First-principles data

fluorinated bixbyite In2O3(111), F areal density 3.4 × 10¹⁴ cm⁻², reaction In* + 3 F* + THF(g) → In vacancy + InF3(THF)(g) at a top In atom (originally bonded to 3 O and 3 F), surface area of 1.78 nm² per cell by r2SCAN+rVV10 (remark: not checked against measurements) → total reaction energy per atom removed 5.24 eV
amorphous Ga-Zn-O with Ga:Zn = 1:5, O atom (neighbours Ga at 1.84 Å (which has 4 O), Ga at 1.88 Å (4 O), Ga at 1.97 Å (3 O); 3.52 Å from the defect) at an O vacancy (charge 0; the missing O was bonded to 1 Ga and 3 Zn; nearest metals Ga at 1.6 Å, Zn at 1.7 Å, Zn at 2.6 Å, Zn at 2.8 Å and Ga at 3.2 Å) by LAK ΔSCF on r2SCAN geometries (remark: not checked against measurements; a learned potential made the glass) → E_B(O 1s) − ⟨E_B(O 1s, defect-free film)⟩ 0.22 eV
beta-Si3N4, carbon–silicon defect pair (C_N–Si_N), lowest formation energy configuration for each q by DFT-HSE06 (remark: the pair may not be bound; its two charges lie on unlike sites or axes; not checked against measurements) → (0/-2) charge transition level above the VBM at -1.5% hydrostatic volume change 4.508 eV, (0/-2) charge transition level above the VBM at +1.5% hydrostatic volume change 4.575 eV, Fermi level above E_V at which the stable charge state changes between 0 and -2, with -2% biaxial strain in the (001) plane 4.107 eV, Fermi level above E_V at which the stable charge state changes between 0 and -2, with +2% biaxial strain in the (001) plane 4.973 eV, defect level E(0/-2) − E_v in the most stable orientation, uniaxially stressed along [100] to -1% strain 4.369 eV, defect level E(0/-2) − E_v in the most stable orientation, uniaxially stressed along [100] to +1% strain 4.527 eV
missing O atom with F added, near the boundary of amorphous SiO2 on amorphous InGaZnO4, 0.1 Å into the a-SiO2 from interface 2 by DFT-r2SCAN (remark: one site in one model; shallow levels aren't counted) → stable charge state across the a-InGaZnO4 band gap 1 e
isolated slab with 6 metal-atom layers built from bulk P21/c HfO2 in the (-111) orientation, bare, doped with 2 N for O and 1 O vacancy per 44 Å² cell, dopants in the middle layers by r2SCAN+rVV10 (remark: not checked against measurements) → mean doping-induced bond-vector change in cation layer 1 from the surface, averaged over both faces 0.04 Å, mean doping-induced bond-vector change in cation layer 2 from the surface, averaged over both faces 0.07 Å, mean doping-induced bond-vector change in cation layer 3 from the surface, averaged over both faces 0.23 Å
ferroelectric SrBi2Ta2O9, magnesium substitutional on bismuth, Δμ_i = 0 for all elements, relative to the elemental phases by rev-vdW-DF2 with HSE06 band edges (remark: not checked against measurements) → ΔH_f (E_F = E_VBM + E_g/2) -1.63 eV, lowest-formation-energy charge state at midgap -1 e
the aqueous conversion of [La(C3H2O4)2(H2O)7]⁻ (tricapped trigonal prismatic, singlet, ligand bound by 2 carboxyl O) to [La(C3H2O4)2(H2O)6]⁻ (tricapped trigonal prismatic, singlet, ligand bound by 3 carboxyl O), balanced by liquid water; ligand, in any protonation state: malonate by LC-ωPBE-D3(BJ)/SMD//B3LYP-D4 with no outer waters (remark: not checked against measurements) → change in standard Gibbs free energy at 25 °C -6.6 kJ mol⁻¹
F on O's site in amorphous In-Ga oxide (In:Ga = 1:1), mean over sites by DD-PBE0 (remark: a learned potential made the glass; not checked against measurements; the sites that gave a value needn't be typical) → Fermi level, counted upwards from the conduction band minimum, at which the ion takes two electrons and parts into a neutral O vacancy and a distant ion (charge +1) 0.21 eV
the reaction NiCl* → Ni* + Cl* on Al-terminated NiAl(100) by harmonic transition-state theory on rev-vdW-DF2 (remark: this method missed its lab check on barriers) → log10 of the forward rate constant in s⁻¹ at 200 °C 9.2, log10 of the forward rate constant in s⁻¹ at 300 °C 9.8, log10 of the forward rate constant in s⁻¹ at 400 °C 10.2, log10 k_b (s⁻¹ per site, unit coverages) at 300 °C 9.5
non-crystalline In–Ga–Zn oxide with [In]:[Ga]:[Zn] = 1:4:1, O atom (neighbours Ga at 1.86 Å (which has 5 O), Ga at 1.86 Å (3 O); 3.15 Å from the defect) at an O vacancy (charge 0; the missing O was bonded to 3 Ga; nearest metals Ga at 1.5 Å, Ga at 1.7 Å, Ga at 2.5 Å, Ga at 3.3 Å and Ga at 3.5 Å), broadened by 1 eV, energy scale aligned to the experimental peak of ZnO by LAK with a full core hole on r2SCAN geometries (remark: such values missed their lab check; a learned potential made the glass) → position of the 5th of 5 absorption peaks at the O K edge 544.9 eV
monoclinic ZrO2(-111) hydroxylated to 4.5 bridged OH groups/nm², C atom (bonded to 3 H and C; one of 4 alike) of intact adsorbed Hf(NEtMe)4, coverage 0.75 × 10¹⁴ cm⁻² by r2SCAN+rVV10 (remark: at best metastable, as a reacted form is lower; a bond of the surface opens) → C–H bond length 1.09 Å, r(C-C) 1.53 Å, z coordinate relative to the highest non-hydrogen atom of the slab without adsorbate 5.3 Å
IrAl (space group Pm-3m), vacancy-mediated magnesium diffusion, substitutional on the Ir site, paired with V_Ir by DFT-r2SCAN (remark: not checked against measurements; the ideal crystal is unstable in this method; an upper bound; activation energies built on it missed their lab check) → migration barrier in all three dimensions 5.12 eV, highest saddle-point energy for solute jumps, relative to the most stable solute–vacancy pair 1.58 eV
alpha-Al2O3 (space group R-3c), Zr on Al's site, net spin 0 μB at charge +1 and 1 μB at charge 0 by DD-r2SCAN (remark: the carrier changes its orbital on the way; from an extrapolated curve; such barriers missed their lab check, and real ones can be far lower) → classical thermal barrier for electron capture from the 1D configuration-coordinate model, starting charge state +1 0.65 eV
low-density amorphous SiO2, reaction Si-O + H2 → Si-H + H-O of one molecule with one Si-O bond, one site chosen for a low-lying TS, d(Si–O) = 1.62 Å, ∠Si–O–Si = 129°, 4 O on the attacked Si, 2 Si on the leaving O by PBE0-D3(BJ) on r2SCAN+rVV10 geometries (remark: the glass is a bond-switching model) → theoretical Γ-point band gap of the cell before the molecule is introduced 8.24 eV, theoretical cell bandgap at the Γ point with the molecule adjacent, prior to reaction 8.28 eV, theoretical band gap E_g at Γ for the transition structure 7.82 eV, theoretical Γ-point band gap of the product supercell 8.02 eV
bare Ru(0001), band of the up-and-down vibration of H bonded to three Ru (mixed with the in-plane vibration of H bonded to three Ru; one mode per cell) at the reacting site after the step BH3 → BH2* + H*, 1.0 nm² cell by DFT-PBEsol (remark: such values missed their lab check in r2SCAN+rVV10; the product may have lower forms) → harmonic wavenumber 1254 cm⁻¹
rutile TiO2 (space group P42/mnm), molybdenum substitutional on titanium, overall spin moment 0 μB when the defect charge is +2, 1 μB when it is +1 by DD-r2SCAN + one-dimensional multiphonon theory with HSE06 coupling (remark: depends on the cell's size; from an extrapolated curve; other routes probably dominate; such values missed their lab check badly, and real capture can be far faster) → σ_n (direct multiphonon, 300 K, q = +2) 8.6e-16 cm²